DFT results

crystal; space group; system; theory; remark; result
wurtzite InN; P6_3mc; calcium atom occupying an indium lattice site, Δμ_Ca = -2.43 eV, Δμ_In = 0 eV, relative to the elemental phases; r2SCAN with HSE06 band edges; "an unsure finite-size correction; not checked against measurements"; "formation energy with Fermi level at valence band top (charge 0) 2.71 eV; formation energy with Fermi level at valence band top (charge -1) 2.92 eV; formation energy with Fermi level in mid gap 2.58 eV"
MgSe4Zn3; P-43m; cobalt at an interstitial site, ordered alloy, under the most favorable growth conditions for the defect, Δμ_Co = 0 eV relative to the elemental phase; r2SCAN with HSE06 band edges; "a lower state may be missing; an unsure finite-size correction; not checked against measurements"; formation energy with Fermi level at valence band top (charge +3) 0.37 eV
inverse spinel O4SnZn2; P4_122; fluorine at an interstitial site, dopant-favourable growth limit, μ_F − μ_F(elemental) = -2.81 eV; r2SCAN with HSE06 band edges; "a lower state may be missing; the guest may have taken a host atom's site; not checked against measurements"; "formation energy with Fermi level at valence band top (charge +2) 0.38 eV; formation energy with Fermi level at valence band top (charge +1) 1.48 eV"
S3SeZn4; P-43m; indium atom occupying a zinc lattice site, atomically ordered alloy, growth limit most favourable to defect formation, indium and zinc chemical potentials of 0 and -0.34 eV, respectively, measured from the elements; r2SCAN with HSE06 band edges; not checked against measurements; "formation energy with Fermi level at valence band top (charge +1) -1.22 eV; formation energy with Fermi level at valence band top (charge -1) 4.34 eV; formation energy with Fermi level in mid gap 0.29 eV"